Computed values

[rev-vdW-DF2//r²SCAN+rVV10] amorphous Si3N4 with 4.3 NH2 and 4.3 NH per nm², reaction MoO2Br2 → MoO2Br2* (in which the surface's Si-N bond parts) at a full inhibitor layer of acetic acid (bound by AcOH + NH2* → C2H3O2* + NH3; 4.3 per nm²), less one molecule per cell,, 1.16 nm² cell (remark: not checked against measurements; its edge-sharing tetrahedra may be unusually reactive; one patch of a glass that a learned potential made; the slab has a lower form): transition-state energy (relative to the separated reactants) = -0.08 eV, activation barrier (from the adsorbed state) = 0.99 eV, shift of the transition-state energy by the inhibitor (inhibited less uninhibited surface, each at its best site) = 0.08 eV, reaction energy (from the separated reactants to the adsorbed products) = -1.00 eV